DFT results

Compound, Space group, Case, Theory, Remark, Result
layered hexagonal (held flat) AlN with As on 2.08% of the anion sites, -, "stress-free, Al48N47As cell", HSE06 on r2SCAN+rVV10 geometries, not checked against measurements, highest filled level relative to the wurtzite phase's (aligned at the anions) 0.50 eV; lowest empty level relative to the wurtzite phase's (aligned at the anions) 0.30 eV
Ga3AlP4, P-43m, "C on Al's site, an ordered alloy", r2SCAN with HSE06 band edges, a charge may not be stable; this method missed its lab check on levels, zero phonon line (hole capture at charge 0) 1.43 eV; relaxation energy (hole capture at charge 0) 0.75 eV; mean phonon energy (hole capture at charge 0) 22 meV; lower bound on the Huang Rhys factor (hole capture at charge 0) 34.5; classical barrier to nonradiative capture (hole capture at charge 0) 0.15 eV; emission width at 300 K (hole capture at charge 0) 0.48 eV
amorphous ZrO2 film on amorphous Al2O3, -, O atom (bonded to 4 Zr at 2.19 to 2.36 Å; 4.5 Å from the defect's centre; 5.4 Å into the amorphous ZrO2 from the other interface) at an O vacancy (charge +2; 5.6 Å into the amorphous ZrO2 from the interface) in a stack, HSE06 ΔSCF, atoms' shifts narrowly missed their lab check; one small model of the interface; includes a wider rearrangement of the stack, core-level O 1s binding-energy shift (relative to the mean line inside the amorphous ZrO2 without the defect) 0.23 eV
amorphous In-Ga-Zn oxide (In:Ga:Zn = 2:1:1), -, "Zn atom (bonded to 6 O; 3.24 Å from the defect) at an O vacancy holding one H (charge +1; as H on metal; the missing O was bonded to 1 In and 2 Ga; nearest metals Ga at 1.7 Å, Ga at 2.2 Å, In at 2.3 Å, In at 3.0 Å and Zn at 3.4 Å)", r2SCAN, such values missed their lab check; a learned potential made the glass, quadrupole coupling C_Q of ⁶⁷Zn 8.8 MHz; field-gradient asymmetry η 0.74
GaN(0001) surface with 3/4 of the topmost Ga atoms terminated by NH2 and the remaining 1/4 by NH3, -, "reacted HCOOH (split into CHO2 (with no bond to the surface) and H (on N)), coverage 0.95 per nm²", r2SCAN on r2SCAN+rVV10 geometries, the slab has an unscreened polarization field; other products may be lower, shift of the vacuum level by the adsorbate (relative to the adsorbate-free surface) 0.95 eV
bare zinc-blende ZnS(110), -, "O atom (bonded to C, and to Zn of the surface) of intact adsorbed acetic acid, coverage 0.82 per nm²", r2SCAN on r2SCAN+rVV10 geometries, -, "Bader charge of O (ground state) -1.25 e; Bader charge of O (with the core hole, counting its charge) -0.73 e; adsorbate's gain of Bader electrons with the core hole (which overstates the charge transfer) 0.16"
amorphous In-Ga-Zn oxide (In:Ga:Zn = 3:2:1), -, "O atom (bonded to 3 In and 1 Ga; 3.22 Å from the defect) at an O vacancy (charge 0; the missing O was bonded to 1 In, 2 Ga and 1 Zn; nearest metals Ga at 1.8 Å, In at 1.8 Å, Zn at 2.5 Å, Ga at 2.5 Å and Ga at 3.5 Å)", r2SCAN, such values missed their lab check; a learned potential made the glass, quadrupole coupling C_Q of ¹⁷O 2.33 MHz; field-gradient asymmetry η 0.43
hydroxylated m-ZrO2(-111) slab with 4.5 bridge-bonded OH per nm² of surface, -, "Cl atom (bonded to Si; one of 3 alike) of intact adsorbed Si2Cl6, coverage 0.75 per nm²", PBEsol ΔSCF on r2SCAN+rVV10 geometries, "its lab check passed, but had no case like this; partly dissociated, with a bond stretched by over 18%; a bond of the surface opens", "core-level Cl 2p3/2 binding energy (from the vacuum level of the adsorbate-free surface, calibrated to one measured line) 204.08 eV"